crystal & case & method & result \\
\hline
zinc blende GaN co-doped with 4.17% Sr and 4.17% Si on the cation sites & no applied stress, one SQS realization with cell contents Ga$_{44}$Sr$_2$Si$_2$N$_{48}$ & r2SCAN+rVV10 & Q$_{Bader}$(Ga), mean 1.65 e; Q$_{Bader}$(Si), mean 3.13 e; Q$_{Bader}$(Sr), mean 1.41 e; Q$_{Bader}$(N), mean -1.70 e \\
rock salt GaN with P on 2.08% of the anion sites & Ga$_{48}$PN$_{47}$ cell at its equilibrium lattice parameters & r2SCAN+rVV10 & Q$_{Bader}$(Ga), mean 1.75 e; Q$_{Bader}$(N), mean -1.76 e; Q$_{Bader}$(P), mean -1.18 e \\
layered hexagonal (held flat) GaN with Fe on 4.17% of the cation sites & stress-free, one quasi-random Ga46Fe2N48 cell & r2SCAN+rVV10 & Q$_{Bader}$(Ga), mean 1.71 e; Q$_{Bader}$(Fe), mean 1.54 e; Q$_{Bader}$(N), mean -1.70 e \\
vacancy-compensated Ga-doped ZrO$_2$ in the antipolar Pbca structure, 6.25% Ga on cation sites, 1.56% V_O on O sites & epitaxial constraint: polar phase (111), biaxial strain -2%, orientation of lowest energy for this phase, 1 SQS, Zr$_{30}$Ga$_2$O$_{63}$ & r2SCAN+rVV10 & Q$_{Bader}$(Ga), mean 2.01 e; Q$_{Bader}$(Zr), mean 2.68 e; Q$_{Bader}$(O), mean -1.34 e \\